Simulation summary

At the r2SCAN level, a complex of substitutional Be on the Ga site and substitutional P on the N site (BeGa–PN) in GaN (charge +1, C1 symmetry, local vibrational mode: the 5th highest of 8, mostly of atoms other than the defect's Be, in a phonon gap) shows a kinetic energy fraction of the mode localized on a P neighbor at 2.14 Å from the defect Be of 0.64, a mode kinetic energy fraction on the larger contributor of 2 nearby Ga atoms of 0.09, a mode kinetic energy fraction on the smaller contributor of 2 nearby Ga atoms of 0.07, a proportion of the vibrational mode's kinetic energy localised on the beryllium of the defect of 0.05, a proportion of the vibrational mode's kinetic energy carried by an N neighbour 1.68 Å away from the Be of the defect (greater share of 2 such neighbours) of 0.04 and a fraction of the mode's kinetic energy on an N atom 1.68 Å from the defect's Be (smaller fraction of 2 such atoms) of 0.03.
At the r2SCAN level, a complex of substitutional Mg on the Si site and substitutional vanadium on the Si site in 4H-SiC (4H polytype, charge -2, C1 symmetry, local vibrational mode: the 4th highest of 4, mostly of atoms other than the defect's Mg, in a phonon gap) shows a kinetic energy fraction of the mode localized on a C neighbor at 2.10 Å from the defect Mg of 0.58, a mode kinetic energy fraction on the larger contributor of 2 nearby Si atoms of 0.07, a mode kinetic energy fraction on the smaller contributor of 2 nearby Si atoms of 0.07, a proportion of the vibrational mode's kinetic energy localised on the magnesium of the defect of 0.05 and a squared amplitude of the normalized mass-weighted eigenvector on a V atom close to the defect of 0.04.
At the r2SCAN level, a complex of substitutional O on the P site and substitutional O on the P site (OP–OP) in InP (charge +2, C2v symmetry, local vibrational mode: the 3rd highest of 6, shared by the defect's O and O) (remark: the structure may be metastable in r2SCAN) shows a mode kinetic energy fraction on the second of the defect's two O atoms of 0.46, a fractional contribution of one of the defect's two oxygen atoms to the kinetic energy of the mode of 0.45, a squared amplitude of the normalised mass-weighted eigenvector on one In atom at a distance of 2.19 Å from the defect O of 0.03 and an angular deviation from ⟨111⟩ of the motion of the other atom of the defect's oxygen pair of 18 °.
At the r2SCAN level, a complex of substitutional Sc on the Hf site and substitutional Si on the Hf site (ScHf–SiHf) in ordered Hf₀.₅Zr₀.₅O₂ (Pc) (polar orthorhombic phase, Hf and Zr in alternate (001) planes, charge -1, C1 symmetry, local vibrational mode: the 2nd highest of 3, mainly a stretch of O-Si) (remark: the structure may be metastable in r2SCAN) shows a squared amplitude of the normalised mass-weighted eigenvector on one O atom at a distance of 1.65 Å from the defect Si of 0.59, a proportion of the vibrational mode's kinetic energy localised on the silicon of the defect of 0.23 and a squared amplitude of the normalised mass-weighted eigenvector on one O atom at a distance of 1.67 Å from the defect Si of 0.08.
At the r2SCAN level, a complex of substitutional Si on the Y site and H at an interstitial site (Si_Y–Hᵢ) in C-type Y₂O₃ (charge +2, C1 symmetry, local vibrational mode: the 7th highest of 7) shows a highest single-atom kinetic energy fraction of the mode among 3 O neighbors at 1.69 Å from the defect Si atom of 0.34, a mode kinetic energy fraction on O at 1.69 Å from the defect Si atom (2nd highest value among 3 such neighbors) of 0.33, a squared amplitude of the normalised mass-weighted eigenvector on one O atom at a distance of 1.68 Å from the defect Si of 0.14, a proportion of the vibrational mode's kinetic energy localised on the silicon of the defect of 0.11 and a KE(O)/KE(mode) for O at 1.69 Å from defect Si (3rd highest ratio of 3 such atoms) of 0.06.